Simulation summary

When InGaAs₂ in Pmm2, no. 25 is calculated with TASK, the DOS within ~0.2 eV of E_F is 0.321 states/eV per atom.

We ran vdW-DF-cx on Mo6CuAl in Pm-3 (remark: doubtful) and found that its DOS within ~0.2 eV of E_F is 0.626 states/eV per atom.

We ran WC on RhNiHg₂ in P4/mmm, no. 123 (on the lattice of RhNiZn2) and found that its DOS within ~0.2 eV of E_F is 0.271 states/eV per atom, its average band velocity magnitude at E_F is 6.653 10⁵ m/s and its maximum site-projected spin moment is 0.000 μ_B.

We ran MS-B86bl on BaPtGaSn₂ in I4mm, no. 107 and found that its DOS within ~0.2 eV of E_F is 0.340 states/eV per atom.

We ran DFT-PBEsol on LaZrPd₂ in P4/mmm, no. 123 and found that its DOS within ~0.2 eV of E_F is 1.044 states/eV per atom, its orientationally averaged unscreened plasma frequency is 5.090 eV, its unscreened plasma energy in the basal plane is 5.446 eV, its Drude plasma energy ħω_p along the c axis is 4.292 eV, its bulk resistivity × MFP, directional mean is 9.343 10⁻¹⁶ Ω m² and its ρλ perpendicular to the c-axis is 8.497 10⁻¹⁶ Ω m².

We ran optB86b-vdW on YTa2Ni2 in I4/mmm and found that its DOS within ~0.2 eV of E_F is 1.384 states/eV per atom.

When Sc₂MnRu₂Sn in P3̄m1, no. 164 is calculated with hybrid DFT (HSE06), the DOS within ~0.2 eV of E_F is 0.165 states/eV per atom, the spin polarization near the Fermi level is 13.55 %, the Voigt–Reuss–Hill shear modulus is 84.99 GPa, the E_Hill is 210.6 GPa, the single-crystal elastic constant C11 is 255.5 GPa and the single-crystal elastic constant C12 is 86.60 GPa.

We ran DFT (r2SCAN) on HfTe in P6̄m2, no. 187 and found that its DOS within ~0.2 eV of E_F is 0.116 states/eV per atom, its Voigt–Reuss–Hill shear modulus is 61.73 GPa, its E_Hill is 155.8 GPa, its single-crystal elastic constant C11 is 149.7 GPa, its single-crystal elastic constant C12 is 69.21 GPa and its single-crystal elastic constant C13 is 90.03 GPa.

When YZrBi in I4/mmm, no. 139 (on the lattice of ScZrBi) is calculated with DFT-PBEsol, the DOS within ~0.2 eV of E_F is 0.796 states/eV per atom.

We ran DFT (r2SCAN) on HfZrCu in P4/nmm, no. 129 and found that its DOS within ~0.2 eV of E_F is 0.519 states/eV per atom, its orientationally averaged unscreened plasma frequency is 3.529 eV, its unscreened plasma energy in the basal plane is 3.801 eV, its Drude plasma energy ħω_p along the c axis is 2.909 eV, its bulk resistivity × MFP, directional mean is 18.12 10⁻¹⁶ Ω m² and its ρλ perpendicular to the c-axis is 15.14 10⁻¹⁶ Ω m².

When Ga₃AlAsSb₃ in P3m1, no. 156 is calculated with hybrid DFT (HSE06), the DOS within ~0.2 eV of E_F is 0.018 states/eV per atom.

When Ti₂CN in Pmmn, no. 59 is calculated with DFT (LDA), the DOS within ~0.2 eV of E_F is 0.281 states/eV per atom.

We ran DFT (r2SCAN) on TiNbMo₄ in F4̄3m, no. 216 and found that its DOS within ~0.2 eV of E_F is 0.706 states/eV per atom.

We ran WC on CuO in P4₂/mmc, no. 131 (-2.4% uniaxial strain along [100]) and found that its DOS within ~0.2 eV of E_F is 0.549 states/eV per atom, its average band velocity magnitude at E_F is 2.991 10⁵ m/s, its total energy per atom referenced to zero strain is 3.387 meV/atom and its uniaxial stress σ (positive in tension) is -4.057 GPa.

We ran PBEsol+SOC on Nb₇Pt in I4/mmm, no. 139 (on the lattice of V7Pt) and found that its DOS within ~0.2 eV of E_F is 0.660 states/eV per atom.

We ran rVV10 on TiPtS₂Te₂ in P3m1, no. 156 and found that its DOS within ~0.2 eV of E_F is 0.690 states/eV per atom, its spin polarization near the Fermi level is 40.04 % and its maximum site-projected spin moment is 0.249 μ_B.

When Zr₃C₂N in I4/mmm, no. 139 is calculated with DFT-PBEsol, the DOS within ~0.2 eV of E_F is 0.228 states/eV per atom, the Voigt–Reuss–Hill shear modulus is 182.7 GPa, the E_Hill is 440.1 GPa, the single-crystal elastic constant C11 is 481.5 GPa, the single-crystal elastic constant C12 is 153.4 GPa and the single-crystal elastic constant C13 is 108.2 GPa.

When CdRh₂Al in Fm3̄m, no. 225 is calculated with mBEEF, the DOS within ~0.2 eV of E_F is 0.308 states/eV per atom and the average band velocity magnitude at E_F is 7.257 10⁵ m/s.

When Cr₃FeAl₄ in P4/mmm, no. 123 is calculated with DFT-PBEsol (remark: not the ground state), the DOS within ~0.2 eV of E_F is 0.803 states/eV per atom, the spin polarization near the Fermi level is -32.80 %, the Voigt–Reuss–Hill shear modulus is 92.36 GPa, the E_Hill is 227.5 GPa, the single-crystal elastic constant C11 is 211.8 GPa and the single-crystal elastic constant C12 is 100.5 GPa.

When TiMoSi₂C₄ in P3m1, no. 156 (at 4 GPa) is calculated with optB88-vdW, the DOS within ~0.2 eV of E_F is 0.239 states/eV per atom.

We ran DFT-PBEsol on RuB2 in Pmmn (+0.5% biaxial strain in the (010) plane) and found that its DOS within ~0.2 eV of E_F is 0.222 states/eV per atom, its orientationally averaged unscreened plasma frequency is 3.577 eV, its bulk resistivity × MFP, directional mean is 18.84 10⁻¹⁶ Ω m², its total energy per atom referenced to zero strain is 0.870 meV/atom and its average in-plane stress (tensile positive) is 3.089 GPa.

We ran DFT-PBEsol on PbGe3 in I-42d and found that its DOS within ~0.2 eV of E_F is 0.088 states/eV per atom, its Voigt–Reuss–Hill shear modulus is 29.04 GPa, its E_Hill is 73.45 GPa, its single-crystal elastic constant C11 is 80.21 GPa, its single-crystal elastic constant C12 is 37.55 GPa and its single-crystal elastic constant C13 is 38.35 GPa.

When MnGa2Al6 in P-62m is calculated with r²SCAN+SOC, the DOS within ~0.2 eV of E_F is 0.320 states/eV per atom.

We ran rVV10 on 2H-TaS₂ in P6₃/mmc, no. 194 (+1.5% uniaxial strain along [1-100]) and found that its DOS within ~0.2 eV of E_F is 0.840 states/eV per atom, its total energy per atom referenced to zero strain is 2.248 meV/atom and its uniaxial stress σ (positive in tension) is 2.440 GPa.